Computed values

tetragonal strontium titanium oxide (I4/mcm), Rh substitutional on Ti, charge 0, spin 1/2, about C1 symmetry, nucleus: O with 1 Rh at 1.93 Å, 1 Ti at 2.02 Å and 3 Sr at 2.65 to 2.75 Å, 1.93 Å from the atom with the most spin by r²SCAN on HSE06 geometries (remark: some of the distortion may be the host's own; in a test radical the isotropic part was over 25% off the all-electron value) => isotropic hyperfine interaction with the oxygen-17 nucleus -13.3 MHz, electron–nuclear dipolar coupling constant T for ¹⁷O (A∥ = A_iso + 2T) -17.8 MHz
HfZrO4 (HZO) (Pc), La–vacancy complex (La_Hf–V_O), polar orthorhombic phase, Hf and Zr in alternate (001) planes, charge 0, spin 1/2, on the O site with 2 Hf and 1 Zr at a mean 2.11 Å, about C1 symmetry, nucleus: O with 2 Hf at 2.08 to 2.33 Å and 2 Zr at 2.17 to 2.23 Å, 2.23 Å from the atom with the most spin by r²SCAN on HSE06 geometries (remark: in a test radical the isotropic part was over 25% off the all-electron value) => isotropic hyperfine interaction with the oxygen-17 nucleus -17.2 MHz, electron–nuclear dipolar coupling constant T for ¹⁷O (A∥ = A_iso + 2T) -5.16 MHz
corundum (aluminium oxide), C–La complex (C_O–La_Al), charge -1, spin 1/2, about C1 symmetry, nucleus: O with 4 Al at 1.84 to 2.04 Å, 2.68 Å from the atom with the most spin by DD-PBE0 on HSE06 geometries => isotropic hyperfine interaction with the oxygen-17 nucleus -23.1 MHz, electron–nuclear dipolar coupling constant T for ¹⁷O (A∥ = A_iso + 2T) -5.75 MHz, ¹⁷O quadrupolar coupling constant C_Q 2.84 MHz, Voronoi spin population of the atom 0.037 electrons
rutile titania, Pt substitutional on Ti, charge +2, spin 1, about C1 symmetry, nucleus: O with 3 Ti at 1.91 to 2.00 Å, 2.77 Å from the atom with the most spin, mean of 2 alike by DD-PBE0 on HSE06 geometries => isotropic hyperfine interaction with the oxygen-17 nucleus -0.95 MHz, electron–nuclear dipolar coupling constant T for ¹⁷O (A∥ = A_iso + 2T) -1.54 MHz, Voronoi spin population of the atom 0.017 electrons
HfSiO4 (hafnium orthosilicate) (I41/amd), Cu substitutional on Hf, charge -2, spin 1/2, about C2v symmetry, nucleus: O with 1 Si at 1.63 Å and 2 Hf at 2.10 to 2.31 Å, 4.52 Å from the atom with the most spin, mean of 2 alike by PBEsol on HSE06 geometries => isotropic hyperfine interaction with the oxygen-17 nucleus -2.69 MHz, electron–nuclear dipolar coupling constant T for ¹⁷O (A∥ = A_iso + 2T) -1.44 MHz, ¹⁷O quadrupolar coupling constant C_Q -2.69 MHz, Voronoi spin population of the atom 0.008 electrons
baddeleyite-type hafnium dioxide, In–Cu complex (In_Hf–Cu_i), charge +1, spin 1/2, about C1 symmetry, nucleus: O with 1 Cu at 1.91 Å, 2 Hf at 2.09 to 2.18 Å and 1 In at 2.24 Å, 1.91 Å from the atom with the most spin by PBEsol on HSE06 geometries => isotropic hyperfine interaction with the oxygen-17 nucleus -36.3 MHz, electron–nuclear dipolar coupling constant T for ¹⁷O (A∥ = A_iso + 2T) -17.5 MHz, ¹⁷O quadrupolar coupling constant C_Q -3.48 MHz, Voronoi spin population of the atom 0.106 electrons
InGaZnO4 (P2/m), Mg on Zn's site next to W on In's site, Ga and Zn ordered in rows, charge +2, spin 1/2, on the In site with 6 O at a mean 2.19 Å, about C1 symmetry, nucleus: O with 1 W at 2.01 Å, 1 Zn at 2.06 Å and 2 In at 2.22 to 2.24 Å, 2.01 Å from the atom with the most spin, the lower in isotropic coupling's size of 2 such by HSE (remark: sensitive to the k-mesh) => isotropic hyperfine interaction with the oxygen-17 nucleus -3.39 MHz, electron–nuclear dipolar coupling constant T for ¹⁷O (A∥ = A_iso + 2T) -5.16 MHz, ¹⁷O quadrupolar coupling constant C_Q -0.99 MHz, asymmetry parameter η 0.60, Voronoi spin population of the atom 0.042 electrons, integrated p spin density inside the atomic PAW sphere 0.011 electrons
m-zirconium oxide, Hf–Nb complex (Hf_Zr–Nb_Zr), charge -1, spin 1, about C1 symmetry, nucleus: O with 3 Zr at 2.13 to 2.24 Å and 1 Nb at 2.21 Å, 2.21 Å from the atom with the most spin by HSE => isotropic hyperfine interaction with the oxygen-17 nucleus 0.64 MHz, electron–nuclear dipolar coupling constant T for ¹⁷O (A∥ = A_iso + 2T) -2.23 MHz, ¹⁷O quadrupolar coupling constant C_Q -0.88 MHz, asymmetry parameter η 0.47, Voronoi spin population of the atom 0.058 electrons, integrated p spin density inside the atomic PAW sphere 0.009 electrons
bixbyite yttrium(III) oxide, Ca–Ca complex (Ca_Y–Ca_Y), charge -1, spin 1/2, on the Y site with 6 O at a mean 2.28 Å and the Y site with 6 O at a mean 2.28 Å, about C1 symmetry, nucleus: O with 3 Y at 2.24 to 2.27 Å and 1 Ca at 2.38 Å, 2.98 Å from the atom with the most spin by HSE (remark: this charge is never the stable one) => isotropic hyperfine interaction with the oxygen-17 nucleus -5.08 MHz, electron–nuclear dipolar coupling constant T for ¹⁷O (A∥ = A_iso + 2T) -6.44 MHz, ¹⁷O quadrupolar coupling constant C_Q -1.51 MHz, asymmetry parameter η 0.40, Voronoi spin population of the atom 0.036 electrons, integrated s spin density inside the atomic PAW sphere 0.001 electrons
MgO (Fm-3m), Sc on Mg's site next to Sc on Mg's site, charge +1, spin 1/2, about D2h symmetry, nucleus: O with 5 Mg at 2.09 to 2.13 Å and 1 Sc at 2.17 Å, 2.17 Å from the atom with the most spin, mean of 4 alike by HSE => isotropic hyperfine interaction with the oxygen-17 nucleus 0.51 MHz, electron–nuclear dipolar coupling constant T for ¹⁷O (A∥ = A_iso + 2T) -1.88 MHz, ¹⁷O quadrupolar coupling constant C_Q -0.35 MHz, asymmetry parameter η 0.22, Voronoi spin population of the atom 0.016 electrons, integrated p spin density inside the atomic PAW sphere 0.005 electrons
alpha-quartz silicon dioxide, Ga–Li complex (Ga_Si–Li_i), charge -1, spin 1/2, about C1 symmetry, nucleus: O with 1 Si at 1.58 Å, 1 Li at 1.80 Å and 1 Ga at 2.11 Å, 2.11 Å from the atom with the most spin by HSE (remark: this charge is never the stable one) => isotropic hyperfine interaction with the oxygen-17 nucleus -149 MHz, electron–nuclear dipolar coupling constant T for ¹⁷O (A∥ = A_iso + 2T) -20.5 MHz, ¹⁷O quadrupolar coupling constant C_Q -2.66 MHz, asymmetry parameter η 0.62, Voronoi spin population of the atom 0.140 electrons, integrated s spin density inside the atomic PAW sphere 0.016 electrons
beta-Ga2O3 (C2/m), Be on Ga's site next to a vacancy of Ga, charge -1, spin 1/2, on the Ga site with 4 O at a mean 1.84 Å and the Ga site with 6 O at a mean 2.00 Å, about C1 symmetry, nucleus: O with 1 O at 1.30 Å and 1 Ga at 1.97 Å, 1.3 Å from the atom with the most spin by DD-PBE0 on HSE06 geometries (remark: this charge is never the stable one; the ground state is unsure) => isotropic hyperfine interaction with the oxygen-17 nucleus -45.4 MHz, electron–nuclear dipolar coupling constant T for ¹⁷O (A∥ = A_iso + 2T) -78.8 MHz, ¹⁷O quadrupolar coupling constant C_Q -13.6 MHz, Voronoi spin population of the atom 0.443 electrons